harmonic transition-state theory on r2SCAN+rVV10//rev-vdW-DF2 predicts that the dissociation of adsorbed SiH₂OCH₃ into adsorbed CH₃O and SiH₂ on the Si-terminated TaSi₂(10-12) surface (remark: the same calculation in rev-vdW-DF2 missed its lab check on barriers; the surface itself rearranges) has a log10 k_fwd (s⁻¹) at 200 °C of 11.1, a log10 k_fwd (s⁻¹) at 300 °C of 11.4 and a log10 k_fwd (s⁻¹) at 400 °C of 11.7. HSE06 on r2SCAN geometries gives a Zn atom (bonded to 5 O at 1.92 to 2.41 Å) in InGaZnO₄ in a low-density amorphous state at 5.53 g/cm³ (no defects, quench #2) (remark: such values missed their lab check; a learned potential made the glass) a ⁶⁷Zn quadrupole coupling constant (C_Q) of -18.6 MHz. r²SCAN predicts that the basal 30° Shockley partial in SiC [P63mc] (4H polytype, Burgers vector 1/3⟨1-100⟩, line along ⟨11-20⟩, glide plane (0001), core structure: shuffle set, without the glide set's core column, dipole array with cores 17 Å apart) (remark: not checked against measurements; the cell has little or no gap, so it may not be converged) has a minimum bond angle at the Si core of 102 deg and a largest bond angle in the Si core of 117 deg. r2SCAN+rVV10 gives clean C54-TiSi₂(001) with adsorbed NH₃ (intact molecule, surface coverage 0.64 nm^-2) (remark: the thin slab distorts; the surface is metastable, as it has a lower form) a surface preparation energy (distortion to the adsorption geometry) of 0.05 eV, a molecular deformation energy on adsorption of 0.01 eV, an E_int between the deformed adsorbate and surface of -1.42 eV, an E_ads,nl (nonlocal dispersion part of the adsorption energy) of -0.14 eV, a ΔZPE of adsorption of 0.10 eV and a largest harmonic wavenumber of the adsorbed species of 3561 cm⁻¹. r2SCAN+rVV10 predicts that orthorhombic Pca2_1 HfO₂ doped with Sn on 3.12% of the cation sites, with uncompensated vacancies on 1.56% of the O sites (zero stress, one Hf₃₁SnO₆₃ special quasirandom structure (SQS)) has a mean Bader net atomic charge on tin of 1.46 e, a mean Bader net atomic charge on hafnium of 2.73 e and a mean Bader net atomic charge on oxygen of -1.37 e. optB88-vdW//r2SCAN+rVV10 gives the reaction [C4H9O3P]H* + HfCp2Me2 → [C4H9O3P]Hf(C5H5)2Me* + CH4 (HfCp2Me2 = bis(cyclopentadienyl)dimethylhafnium) at a full inhibitor layer of butylphosphonic acid (bound by BuPO3H2 + OH* → PC4H10O3* + H2O; 3.4 per nm²) on amorphous SiO₂ with 4.1×10¹⁴ OH/cm² (1.45 nm² supercell) (remark: not checked against measurements; one patch of a glass that a learned potential made; the slab has a lower form) an apparent barrier (transition state vs. separated reactants) of -0.40 eV, a barrier height measured from the adsorbed state of 0.70 eV, an energy change of reaction from isolated reactants to adsorbed products of -2.30 eV and an energy of the separated products relative to the separated reactants of -2.35 eV. r2SCAN on r2SCAN+rVV10 geometries predicts that the reaction B-N + H2 → B-H + H-N of one molecule with one B-N bond in SiBCN (amorphous, 8 at% H, model formula Si28B24N54C8H10) (at one representative 1.49 Å bond, attacked B coordinated to 2 N and 1 C, leaving N coordinated to 1 B and 2 Si at 104° and 129° to that bond) (remark: the same calculation in r2SCAN+rVV10 missed its lab check on reaction energies; the glass is a bond-switching model; this glass's gap and easiest reactions may be those of defects) has a net reaction energy E_rxn (reference: molecule in vacuum and empty glass matrix, negative values favorable) of 0.38 eV. HSE06 ΔSCF on r2SCAN+rVV10 geometries gives an F atom (bonded to W, and to Al of the surface; one of 3 alike) of intact adsorbed WF6 on clean AlN(10-10) surface (adsorbed at an areal density of 1.08/nm²) (remark: not checked against measurements; partly dissociated, with a bond stretched by over 18%; at best metastable, as a reacted form is lower; less sure, as electrons probably drifted into a level that the hole pulls down) a F 1s core-level shift (CLS) from the line of F bound to W in gas-phase WF₆ of -2.45 eV.